Si(111) with one Si-H bond per outermost atom, of which 7.8 per nm² are converted to Si-Br, recoil ejection of SiBr from the surface, one run with SiBr recoiling as a unit at an initial 16.16 eV along the outward normal, bound to the surface by 3 Si–Si bonds, its Si starting 2.23 Å below the uppermost atom, 1.15 nm² supercell at 0 K by r²SCAN molecular dynamics → largest force drawing SiBr back toward the surface 4.39 eV/Å, upward displacement of the SiBr at maximum restoring force 1.12 Å, emission angle θ with respect to the surface normal as the SiBr comes clear 1 deg, E_trans,∥(SiBr) on clearing the surface 0.00 eV, KE_rot + KE_vib of SiBr as it clears the surface 0.31 eV, slab kinetic energy as SiBr clears the surface 0.89 eV